Simulation summary

With DFT-PBEsol, we obtain for FeNiP2Br2 (Pm, monoclinic) (under 9 GPa) a volume of 15.3 Å³ per atom.

With PET-OMat-S (machine-learned potential), we obtain for Ca3AsSb (Pm-3m, cubic) (uniaxial strain ∥ [110]: -1.2%) an energy relative to the unstrained cell of 0.636 meV/atom and a uniaxial stress, positive in tension of -0.519 GPa.

With PET-OMat-S (machine-learned potential), we obtain for NbSiC2 (R3m, rhombohedral) a lowest optical phonon at the zone centre (negative if imaginary) of 148.9 cm⁻¹.

Calculations on RuBi2FeO6 (R3, rhombohedral) with DFT-PBEsol yield a density of states within about 0.2 eV of the Fermi level of 0.674 states/eV per atom and a largest spin moment on one atom of 3.599 μB.